DFT results

| Compound | Symmetry | Method | Remark | Total magnetic moment per atom [μ_B/atom] |
|---|---|---|---|---|
| Ti₃CsO₆ | Cmcm | r2SCAN | the magnetic order is undecided | 0.1 |
| Pt₂Rh₂Y₅ | Pnma | r2SCAN+rVV10 | - | 0.0 |
| OsHfBa₂O₆ | Fm3̄m | r2SCAN | - | 0.2 |
| CrSiO₃ | Pnma | r2SCAN+U | - | 0.0 |
| Sn₅Te₆ | R3̄m | r2SCAN+rVV10 | - | 0.0 |
| ZrIrAl | P-62m | HSE06 | - | 0.0 |
| Ga₂IrNiAc | P4/nmm | LDA | - | 0.0 |
| Sn₇Cs₈PoI₈O₄₈ | P3 | r2SCANh | - | 0.0 |
| Al₂Au₆MgAg₃O₆ | Cm | r2SCAN | - | 0.0 |
| Sr3Ca2V3O13 | P-1 | r2SCAN+U | - | 0.0 |
| Mo₆ZnS₁₄Cl₁₀ | R3m | r2SCAN+D4 | - | 0.0 |
| Sn₄Na₈O₁₁ | P1 | r2SCAN | - | 0.0 |